DFT results

[harmonic transition-state theory on rev-vdW-DF2] the reaction Al(CH3)3* → Al(CH3)2* + CH3* on Rh(211) precovered with 1.7 acac per nm², 1.78 nm² cell, acac: acetylacetonate (remark: this method missed its lab check on clean surfaces' barriers; any barrier to entering the layer is left out; only an estimate, as no saddle converged; may be too fast, as any rise to the separated fragments isn't counted): decadic logarithm of the reactive sticking coefficient at 300 °C in the absence of blocking by the layer = 0.0
[harmonic transition-state theory on RPBE//rev-vdW-DF2] the reaction Ir(cod)(Cp)* → Ir(Cp)* + cod* on Ir(211) precovered with 5.5 H per nm², 1.82 nm² cell, cod: 1,5-cyclooctadiene (remark: the barrier may be far too high, as the path may not begin at the reactant's lowest pose; DFT didn't follow the whole path; may be too fast, as any rise to the separated fragments isn't counted): decadic logarithm of the reactive sticking coefficient at 300 °C in the absence of blocking by the layer = -11.1
[harmonic transition-state theory on rev-vdW-DF2] reaction Al(CH3)3* → Al(CH3)2* + CH3* on Al-terminated γ-TiAl(110) precovered with 8.8 Cl per nm², supercell area of 1.37 nm² (remark: this method missed its lab check on clean surfaces' barriers; the layer has a lower arrangement that the search missed; the surface itself rearranges; counts from the reactant's rearranged layer; the search may have missed a lower arrangement of the layer; may include a further rebuilding of the surface; the layer is metastable; any barrier to entering the layer is left out): decadic logarithm of the reactive sticking coefficient at 300 °C in the absence of blocking by the layer = -3.2
[harmonic transition-state theory on RPBE//rev-vdW-DF2] SiH3Cl* → SiH2Cl* + H* on Si-terminated PtSi(011) (b < a < c) with 15.8 Si nm⁻² preadsorbed, supercell area of 1.58 nm² (remark: the search may have missed a lower arrangement of the layer): log10 γ at 300 °C, γ = reaction probability per gas-surface collision = -10.0
[harmonic transition-state theory on RPBE//rev-vdW-DF2] elementary step *SiH2Cl2 → *SiHCl2 + *H on Si-terminated C54-TiSi2(111) in the presence of 3.7 preadsorbed N(CH3)2 per nm², supercell area of 1.36 nm² (remark: the layer rearranges into a higher form than its reference, and a lower one may exist; any barrier to entering the layer is left out): decadic logarithm of the reactive sticking coefficient at 300 °C in the absence of blocking by the layer = -18.1
[harmonic transition-state theory on optB88-vdW//rev-vdW-DF2] CH3CH2OH(a) → CH2CH2OH(a) + H(a) on Ru(0001) precovered with 1.3 1,5-COD/nm², 1.59 nm² cell, cod: 1,5-cyclooctadiene (remark: the same calculation in rev-vdW-DF2 missed its lab check on clean surfaces' barriers; any barrier to entering the layer is left out): decadic logarithm of the reactive sticking coefficient at 300 °C in the absence of blocking by the layer = -4.2
[harmonic transition-state theory on RPBE//rev-vdW-DF2] the reaction SiH3N(CH3)2* → SiH2N(CH3)2* + H* on Si-terminated CoSi2(111) precovered with 1.3 iPr-amd per nm², 1.49 nm² cell, iPr-amd: N,N'-diisopropylacetamidinate (remark: any barrier to entering the layer is left out; may be too fast, as any rise to the separated fragments isn't counted): decadic logarithm of the reactive sticking coefficient at 300 °C in the absence of blocking by the layer = -25.6
[harmonic transition-state theory on optB88-vdW//rev-vdW-DF2] the reaction SiHCl3* → SiCl3* + H* on Si-terminated Mo3Si(110) precovered with 3.7 PF3 per nm², 1.35 nm² cell (remark: the same calculation in rev-vdW-DF2 missed its lab check on clean surfaces' barriers; any barrier to entering the layer is left out; may be too fast, as any rise to the separated fragments isn't counted): decadic logarithm of the reactive sticking coefficient at 300 °C in the absence of blocking by the layer = -2.4